DFT results

With r2SCAN meta-GGA, we obtain for an O atom (bonded to 5 In; to 4 In without the defect; 3.02 Å from the defect) at an O vacancy holding one H (charge -1; as H on metal; the missing O was bonded to 3 In and 1 Ga; nearest metals Ga at 1.7 Å, In at 1.9 Å, In at 2.4 Å, In at 2.5 Å and In at 3.6 Å) in amorphous In-Ga-O with In:Ga = 3:1 (remark: such values missed their lab check; a learned potential made the glass; it may ionize in a larger cell; metals trap two of the electrons, and in HSE06 such forms are almost never as stable as charge +1) an oxygen-17 quadrupolar coupling C_Q of 2.19 MHz and an EFG asymmetry parameter η of 0.87. Calculations on the decomposition of surface-bound BH3 to surface-bound BH2 and H on Mo(110) with 4.5 coadsorbed N(CH3)2 per nm² (1.12 nm² cell) with harmonic transition-state theory on rev-vdW-DF2 (remark: this method missed its lab check on clean surfaces' barriers; the layer rearranges into a higher form than its reference, and a lower one may exist) yield a log10 of the forward rate coefficient in s⁻¹ at 200 °C of 12.0, a log10 of the forward rate coefficient in s⁻¹ at 300 °C of 12.3, a log10 of the forward rate coefficient in s⁻¹ at 400 °C of 12.4 and a log10(k_rev/s⁻¹) at 300 °C, per site at unit coverages of 9.7. With HSE06 hybrid DFT, we obtain for the Y(Al)-Zn(Al) associate in α-Al2O3 (R-3c) (charge +2, spin 3/2, about C1 symmetry, nucleus: O with 4 Al at 1.88 to 2.04 Å, 2.45 Å from the atom with the most spin) (remark: the ground state is unsure) a site-projected net spin of p character (PAW sphere) of 0.131 electrons. With rev-vdW-DF2, we obtain for RuOF4(ads) on Si-precovered Ru(0001) with an Si areal density of 11.8 × 10^14 cm⁻² (1.02 nm² cell) (remark: the surface itself rearranges; an adsorbed state may be short-lived; it may split as it lands; the layer has a lower arrangement that the search missed) a q_ads (Bader) of -3.43 e, an adsorbate-induced work function change of 0.96 eV and a highest unscaled harmonic adsorbate frequency ω_max of 743 cm⁻¹.